First-principles data

anatase (TiO2), substitutional Co impurity at the Ti site, charge -1, spin 2, about Cs symmetry, nucleus: Ti with 6 O at 1.92 to 1.99 Å, 3.7 Å from the atom with the most spin | r2SCAN on HSE06 geometries (remark: not checked against measurements) | CQ(⁴⁷Ti): -2.80 MHz